Computed values

Cr2SiO4 [Fddd, no. 70] by HSE06 → calculated least direct gap 4.01 eV